First-principles data

Calculations on the reaction O-Fe(C5H5)* + N2H4 → O-Fe(NHNH2)* + CpH (co-reactant's ligand exchange; following O-H* + FeCp2 → O-Fe(C5H5)* + CpH; the grafted Fe is bonded to one O and one OH of the surface) on OH-terminated α-cristobalite SiO2(101), 4.9 single SiOH/nm² (1.63 nm² cell) with HSE06-D3(BJ)//r2SCAN+rVV10 (remark: not checked against measurements) yield a reactant adsorption energy (negative if bound) of -1.11 eV, an E(separated products) − E(separated reactants) of 0.71 eV, a ΔE_rxn from the separated reactants to the separated products, at the most favourable site found of 0.55 eV, an E(adsorbed products) − E(separated reactants), before desorption of -0.07 eV and a desorption energy of the gaseous product of 0.78 eV.